InGa3O6 (space group Cm) by r²SCAN -> largest shear thickness coupling k2 29.9 %, largest clamped film e31f 2.28 C/m², largest harvesting figure 28.6 GPa
chalcopyrite CuGaS2 (space group I-42d) by r²SCAN -> largest shear thickness coupling k2 0.1 %, largest clamped film e31f 0.09 C/m², largest harvesting figure 0.1 GPa
LaBS3 (space group Pna21) by r²SCAN -> largest shear thickness coupling k2 3.0 %, largest clamped film e31f 0.37 C/m², largest harvesting figure 1.2 GPa
rhombohedral GaSb3(PO4)6 (space group R3) by r²SCAN -> largest shear thickness coupling k2 0.0 %, largest clamped film e31f 0.03 C/m², largest harvesting figure 0.02 GPa
orthorhombic lutetium aluminum oxide Lu3AlO6 (space group Cmc21) by r²SCAN -> largest shear thickness coupling k2 2.2 %, largest clamped film e31f 0.49 C/m², largest harvesting figure 2.1 GPa
monoclinic cobalt tungsten chloride CoW2Cl10 (space group Cc) by r2SCAN+U+rVV10 and HSE06 -> largest shear thickness coupling k2 0.0 %, largest clamped film e31f 0.01 C/m², largest harvesting figure 0 GPa
low-cristobalite AlPO4 (space group C2221) by r²SCAN -> largest shear thickness coupling k2 3.7 %, largest clamped film e31f 0.27 C/m², largest harvesting figure 2.2 GPa
orthorhombic yttrium manganese oxide Y3MnO7 (space group C2221) by r2SCAN+U and HSE06 -> largest shear thickness coupling k2 0.1 %, largest clamped film e31f 0.17 C/m², largest harvesting figure 0.19 GPa
cubic magnesium zinc oxide Mg3ZnO4 (space group P-43m) by r²SCAN -> largest shear thickness coupling k2 11.6 %, largest clamped film e31f 0.77 C/m², largest harvesting figure 10.7 GPa
cubic thorium antimonide Th3Sb4 (space group I-43d) by r2SCAN+rVV10 and r2SCAN -> largest shear thickness coupling k2 0.6 %, largest clamped film e31f 0.35 C/m², largest harvesting figure 0.38 GPa
Ca2MoO5 (space group C2) by r²SCAN -> largest shear thickness coupling k2 5.3 %, largest clamped film e31f 0.57 C/m², largest harvesting figure 5.1 GPa
orthorhombic strontium indium aluminum oxide Sr2InAlO5 (space group Cmc21) by r²SCAN -> largest shear thickness coupling k2 4.1 %, largest clamped film e31f 0.40 C/m², largest harvesting figure 1.6 GPa
rhombohedral calcium bismuth oxide CaBiO3 (space group R3) by r²SCAN -> largest shear thickness coupling k2 3.4 %, largest clamped film e31f 1.08 C/m², largest harvesting figure 5.1 GPa
orthorhombic barium scandium oxide Ba2Sc2O5 (space group Ima2) by r²SCAN -> largest shear thickness coupling k2 1.6 %, largest clamped film e31f 0.70 C/m², largest harvesting figure 2.7 GPa
ε-GaTe by r2SCAN+rVV10 and r2SCAN -> largest shear thickness coupling k2 0.4 %, largest clamped film e31f 0.15 C/m², largest harvesting figure 0.2 GPa
tetragonal niobium iridium indium antimonide Nb2Ir2InSb (space group I-42d) by r²SCAN -> largest shear thickness coupling k2 4.4 %, largest clamped film e31f 1.18 C/m², largest harvesting figure 5.0 GPa
triclinic MgFeV(P2O7)2 (space group P1) by r2SCAN+U and HSE06 -> largest shear thickness coupling k2 1.0 %, largest clamped film e31f 0.29 C/m², largest harvesting figure 1.3 GPa
monoclinic Cu2Al2TeS3 (space group C2) by r²SCAN -> largest shear thickness coupling k2 0.3 %, largest clamped film e31f 0.13 C/m², largest harvesting figure 0.2 GPa
BaGa2O4 (space group Cmc21) by r²SCAN -> largest shear thickness coupling k2 4.4 %, largest clamped film e31f 0.66 C/m², largest harvesting figure 4.4 GPa
Ca4As2S (space group I-42d) by r²SCAN -> largest shear thickness coupling k2 3.6 %, largest clamped film e31f 0.68 C/m², largest harvesting figure 2.4 GPa
tetragonal copper titanium selenide Cu4TiSe4 (space group I-42m) by r²SCAN -> largest shear thickness coupling k2 0.6 %, largest clamped film e31f 0.14 C/m², largest harvesting figure 0.21 GPa
Ba2Se3S (space group P1) by r2SCAN+rVV10 and r2SCAN -> largest shear thickness coupling k2 0.7 %, largest clamped film e31f 0.12 C/m², largest harvesting figure 0.17 GPa
monoclinic Zn2GeSiN4 (space group P21) by r²SCAN -> largest shear thickness coupling k2 2.0 %, largest clamped film e31f 0.62 C/m², largest harvesting figure 4.2 GPa
hexagonal barium palladium oxide BaPdO3 (space group P63mc) by r²SCAN -> largest shear thickness coupling k2 6.8 %, largest clamped film e31f 0.74 C/m², largest harvesting figure 2.7 GPa
trigonal SnB2O3F2 (space group P31m) by r²SCAN -> largest shear thickness coupling k2 13.5 %, largest clamped film e31f 0.47 C/m², largest harvesting figure 2.1 GPa
tetragonal magnesium mercury zinc selenide MgHgZn2Se4 (space group I-42m) by r2SCAN+rVV10 and r2SCAN -> largest shear thickness coupling k2 2.2 %, largest clamped film e31f 0.26 C/m², largest harvesting figure 0.7 GPa
monoclinic Ag2ZnSiO4 (space group Pc) by r²SCAN -> largest shear thickness coupling k2 13.2 %, largest clamped film e31f 0.84 C/m², largest harvesting figure 9.2 GPa
hexagonal calcium silver antimonide CaAgSb (space group P63mc) by r2SCAN+rVV10 and r2SCAN -> largest shear thickness coupling k2 2.8 %, largest clamped film e31f 0.48 C/m², largest harvesting figure 1.1 GPa
SrCaAuSb (space group F-43m) by r2SCAN+rVV10 and r2SCAN -> largest shear thickness coupling k2 0.0 %, largest clamped film e31f 0.06 C/m², largest harvesting figure 0.01 GPa
monoclinic cadmium zinc sulfide CdZn2S3 (space group Cc) by r²SCAN -> largest shear thickness coupling k2 1.4 %, largest clamped film e31f 0.23 C/m², largest harvesting figure 0.7 GPa
hexagonal Na3Y3(BO3)4 (space group P63mc) by r²SCAN -> largest shear thickness coupling k2 2.2 %, largest clamped film e31f 0.26 C/m², largest harvesting figure 0.64 GPa
monoclinic aluminum selenide Al2Se3 (space group Cc) by r²SCAN -> largest shear thickness coupling k2 0.8 %, largest clamped film e31f 0.21 C/m², largest harvesting figure 0.5 GPa